formula & symmetry & system & theory & remark & result \\
\hline
hexagonal AlSe & P6$_3$mc & - & LDA & - & average volume per atom 23.9 Å^3/atom \\
Lu2C3N6 & R32 & Ge substituting for N, 1 in 18 & PBEsol & - & net magnetic moment of the simulation cell (spin only) 1 μ_B; maximum site-projected spin moment 0.088 μ_B \\
tetragonal scheelite BiVO4 & I41/a & Zn substituting for Bi, 1 in 4 & r²SCAN+D3(BJ) & - & theoretical maximum gap around the Fermi energy 2.199 eV; theoretical energy of the lowest unoccupied state relative to the highest occupied state 0.000 eV \\
rhombohedral Ca$_2$PdAl$_3$ & R-3m & germanium-for-aluminum substitution, 1 in 12 & PET-OMat-S (machine-learned potential) & - & substitution energy -0.31 eV \\
tetragonal NiCr$_2$S$_4$ & I4$_1$/amd & cadmium-for-nickel substitution, 1 in 4 & WC & doubtful & density of states N(E) averaged over approximately E$_F$ ± 0.4 eV 0.427 states/eV per atom; spin polarisation near the Fermi level 65.22 %; net magnetic moment of the simulation cell (spin only) 18.27 μ_B; maximum site-projected spin moment 2.554 μ_B \\
hexagonal WC & - & lutetium-for-tungsten substitution, 1 in 18 & rev-vdW-DF2 & doubtful: the average over energy may be far from the value at the Fermi level itself, and can even change the other way & density of states N(E) averaged over approximately E$_F$ ± 0.4 eV 0.322 states/eV per atom \\
tetragonal Nb$_2$Ru$_3$Al(110) & P4/mmm & 8.7 Å film & vdW-DF & - & vacuum work function 4.17 eV \\
monoclinic Hf$_5$C$_3$Sn$_2$ & C2/m & silicon-for-carbon substitution (site 2 of 2), 1 in 9 & r²SCAN & - & density of states N(E) averaged over approximately E$_F$ ± 0.4 eV 0.272 states/eV per atom \\